Simulation summary

When neutral boron in an interstitial position (Bᵢ) in B19′ NiTi (biaxially strained by -1.5% in the (010) plane, cell of 24 atoms) is calculated with r²SCAN, the average DOS within approximately ±0.4 eV of the Fermi level is 0.789 states/eV per atom.
When a nanosheet of PdNb₂Se₅S is calculated with PW91, the average DOS within approximately ±0.4 eV of the Fermi level is 0.207 states/eV per atom.
When AgTaS₃ (#63) is calculated with r²SCAN, the average DOS within approximately ±0.4 eV of the Fermi level is 0.048 states/eV per atom.
When K substituting for Rb in RbCd4As3 (R-3m) (1 in 4) is calculated with GGA-PBEsol, the average DOS within approximately ±0.4 eV of the Fermi level is 0.082 states/eV per atom.
When a neutral missing silicon atom (v_Si) (site 1 of 3) in ZrTi₃Si₈ (#21) (24-atom simulation cell) is calculated with LDA, the average DOS within approximately ±0.4 eV of the Fermi level is 0.497 states/eV per atom.
We ran GGA-PBEsol on TiAl₂GaO₆ (#146) and found that its average DOS within approximately ±0.4 eV of the Fermi level is 0.343 states/eV per atom, its spin polarization near the Fermi level is 97.19 %, its largest on-site spin moment is 0.656 μ_B and its formation energy referenced to the R3 phases of TiAl₃O₆ and TiGa₃O₆ is 7.870 meV atom⁻¹.
We ran LDA on ScGe2GaTe5 (P3m1) and found that its average DOS within approximately ±0.4 eV of the Fermi level is 0.391 states/eV per atom.
We ran optB88-vdW on the (10-10) face of tungsten mononitride (#186) (7.5 Å thick film) and found that its average DOS within approximately ±0.4 eV of the Fermi level is 0.582 states/eV per atom.
We ran LDA on LiFe6Si4 (R-3m) and found that its average DOS within approximately ±0.4 eV of the Fermi level is 0.736 states/eV per atom, its spin polarization near the Fermi level is -60.18 % and its largest on-site spin moment is 1.544 μ_B.
When Cu6PtGa (P4/mmm) is calculated with GGA-PBE, the average DOS within approximately ±0.4 eV of the Fermi level is 0.338 states/eV per atom.
When a neutral N vacancy (next to 3 Nb and 3 Ta) in TaNbN2 (P-3m1) (32-atom cell) is calculated with GGA-PBEsol, the average DOS within approximately ±0.4 eV of the Fermi level is 0.310 states/eV per atom.
We ran LDA on a phosphorus substitutional on carbon (P_C) (site 1 of 3) in TiTa₃C₃ (#160) (x_P = 4.76%) and found that its average DOS within approximately ±0.4 eV of the Fermi level is 0.437 states/eV per atom.
When B27 titanium monosilicide is calculated with PW91, the average DOS within approximately ±0.4 eV of the Fermi level is 0.426 states/eV per atom.
We ran LDA on a neutral missing aluminum atom (v_Al) (site 1 of 2) in Ni₃Al₄ (#2) (35-atom simulation cell) and found that its average DOS within approximately ±0.4 eV of the Fermi level is 0.521 states/eV per atom.
When Ge₃Si₂C (#8) is calculated with GGA-PBEsol, the average DOS within approximately ±0.4 eV of the Fermi level is 0.102 states/eV per atom.
We ran GGA-PBEsol on an oxygen substitutional on nitrogen (O_N) (next to 2 Hf, 2 Ti and 2 Zr) in HfZr₂TiN₂ (#38) (1 in every 8 substituted) and found that its average DOS within approximately ±0.4 eV of the Fermi level is 0.510 states/eV per atom.
We ran GGA-PBEsol on Ta₃Hf₅Si₈ (#25) and found that its average DOS within approximately ±0.4 eV of the Fermi level is 0.495 states/eV per atom.
We ran GGA-PBEsol on neutral antisite iridium on the lanthanum sublattice (Ir_La) (16-fold site) in LaIr₃ (#12) (36-atom simulation cell) and found that its average DOS within approximately ±0.4 eV of the Fermi level is 0.958 states/eV per atom.
We ran GGA-PBEsol on Ru₃Ga (#194) and found that its average DOS within approximately ±0.4 eV of the Fermi level is 1.290 states/eV per atom.
We ran GGA-PBEsol on NaCl-type indium monotelluride and found that its average DOS within approximately ±0.4 eV of the Fermi level is 0.397 states/eV per atom.
When BaSr₂CdGe₄Si (#8) is calculated with r²SCAN, the average DOS within approximately ±0.4 eV of the Fermi level is 0.209 states/eV per atom.
When Co substituting for Ni (next to 4 In and 8 Ni) in FeNi6In (P4/mmm) (16.7% Co) is calculated with vdW-DF2, the average DOS within approximately ±0.4 eV of the Fermi level is 0.905 states/eV per atom, the spin polarization near the Fermi level is -50.10 %, the net spin magnetization integrated over the cell is 6.297 μ_B and the largest on-site spin moment is 2.738 μ_B.
We ran GGA-PBE on a lead substitutional on gallium (Pb_Ga) (site 1 of 2) in InGaSb₂ (#160) (x_Pb = 12.5%) and found that its average DOS within approximately ±0.4 eV of the Fermi level is 0.118 states/eV per atom.
We ran GGA-PBEsol on a germanium substitutional on silicon (Ge_Si) (10-fold site) in Ti₃NiSi₄ (#6) (x_Ge = 6.25%) and found that its average DOS within approximately ±0.4 eV of the Fermi level is 0.515 states/eV per atom.